First-principles data

1. hexagonal Mg3ReH7(11-20) (space group P63/mmc, No. 194), terminated by half a layer of H, with Mg3ReH3 beneath: r2SCAN occupied surface-state level above the bulk VBM 0.47 eV, direction-averaged surface stress (tensile positive) 0.4 N/m
2. tetragonal LiScO2 (space group I41/amd, No. 141), O-site vacancy (V_O): DD-RSH-CAM (remark: further charges may be stable) (2+/+) charge transition level above the VBM 4.23 eV, (2+/+) charge transition level below the CBM 3.22 eV, (+/0) charge transition level above the VBM 5.21 eV, (+/0) charge transition level below the CBM 2.24 eV
3. SrBiO3 (space group R3), (11-20) surface, ending in 2 O over O and, on the other side, ending in O over 2 O: r2SCAN surface energy averaged over both terminations 0.72 J m⁻², energy of the lowest unoccupied surface state below the CBM 0.77 eV, half the trace of the mean surface stress tensor (tensile positive) 0.4 N/m
4. cubic Fe9Co7(111) (space group Pm-3m, No. 221), terminated by 3 Fe (out of 4 Fe), with 4 Co beneath: r2SCAN WF 4.15 eV